crystal & space group & theory & remark & SrLi₂GeS₂Se₂–SrAu₂GeS₂Se₂ mixing energy (C2 endmembers as reference) [meV/atom] \\
\hline
SrLiAuGeS2Se2 & P1 & AM05 & doubtful: the cell and its end members may not have kept one structure & 18.78 \\